Within transition-state theory on ωB97M-V//r2SCAN+rVV10, the reaction O-H* + Ge2H6 → O-GeH2(GeH3)* + H2 on SiOCH model surface of methylated a-SiO2 (2.8 Si-CH3/nm², 1.4 OH/nm²) (cell footprint 1.45 nm², gas pressure set to 10 Pa) (remark: r2SCAN+rVV10 missed its lab check on sticking probabilities; one patch of a glass that a learned potential made; the slab may have a lower form) is found to have a log10 of the net rate per site in s⁻¹, ignoring competing reactions (150 °C) of -19.4, a log10 of the net rate per site in s⁻¹, ignoring competing reactions (250 °C) of -15.7, a log10 of the net rate per site in s⁻¹, ignoring competing reactions (350 °C) of -13.1 and a log10 of the net rate per site in s⁻¹, ignoring competing reactions (450 °C) of -11.2.